interstitial O in amorphous In-Ga oxide (In:Ga = 3:1), at a site where it rests at charge 0 as a peroxide ion, with O bonded to Ga at 2.04 Å, In at 2.14 Å, and O bonded to In at 2.16 Å, In at 2.32 Å, In at 2.40 Å, Fermi level at the conduction band minimum, against ½O2 / HISS (remark: a learned potential made the glass; not checked against measurements, and a related check on crystals missed; one site in one model; includes a lasting rearrangement of the glass) / formation energy in charge state -2 -0.90 eV
Si-terminated hexagonal MoSi2(10-11) with adsorbed MoBr / rev-vdW-DF2 (remark: this method missed its lab check) / formation energy E_f with respect to solid molybdenum and gaseous HBr and H2 -1.11 eV
atomic H adsorbed on Al-terminated θ-CuAl2(001) precovered with 3.8 (Cp) per nm², A = 1.83 nm² / r2SCAN+rVV10//rev-vdW-DF2 (remark: the same calculation in rev-vdW-DF2 missed its lab check on clean surfaces; the surface itself rearranges; the search may have missed a lower arrangement of the layer) / energy of formation from H2(g) -0.20 eV
adsorbed atomic H on Al/Co-terminated, (110)-oriented CoAl predosed with I to a coverage of 3.3 × 10¹⁴ atoms/cm², A = 0.91 nm² / RPBE//rev-vdW-DF2 (remark: the same calculation in rev-vdW-DF2 missed its lab check on clean surfaces) / energy of formation from H2(g) -0.69 eV / change in E_ads with respect to the pristine surface (positive = less strongly bound) -0.09 eV
V_Si near the polar-face nitrided SiO2–4H-SiC interface, 3.2 Å into the 4H-SiC from interface 1, the Si face, (0001), of 4H-SiC against nitrided SiO2, at a site bonded to 4 C, Fermi level at the VBM of 4H-SiC, against Si / HISS (remark: one site in one model; not checked against measurements) / defect formation energy in charge state -1 9.51 eV / defect formation energy in charge state -2 12.09 eV / defect formation energy in charge state -3 15.24 eV / defect formation energy in charge state -4 18.95 eV
Al(CH3)2(ads) on RuAl(110) with Al/Ru termination / r2SCAN+rVV10//rev-vdW-DF2 (remark: the same calculation in rev-vdW-DF2 missed its lab check; some starts fell apart, so it may be short-lived; the slab's lower magnetic state isn't used) / formation energy E_f with respect to solid aluminum and gaseous CH4 and H2 -0.57 eV
interstitial N2 in an amorphous In–Ga–Zn oxide with atomic ratio In:Ga:Zn = 1:1:2, at the edge of a void, where it stays intact as N2 at net charge 0, neither N attached to a metal, electron chemical potential at the CBM, N2 gas reservoir / HISS (remark: a learned potential made the glass; not checked against measurements; without dispersion; one site in one model) / formation energy in charge state 0 0.86 eV
H adatom on Si-terminated RhSi(011) (MnP type, b < a < c setting) with 8.8 I nm⁻² preadsorbed, A = 1.58 nm² / rev-vdW-DF2 (remark: this method missed its lab check on clean surfaces) / energy of formation from H2(g) -0.25 eV / change in E_ads with respect to the pristine surface (positive = less strongly bound) 0.04 eV